Computed values

NaAlS2 (I-42d, No. 122) by r2SCAN => net moment 0.00 μB/atom
LiCuZnSi (F-43m, No. 216) by PBE => net moment 0.00 μB/atom
Na4Tl15Te20 (P4, No. 75) by r2SCAN+rVV10 => net moment 0.00 μB/atom
ScAl3B8 (P6/mmm, No. 191) by r2SCAN => net moment 0.00 μB/atom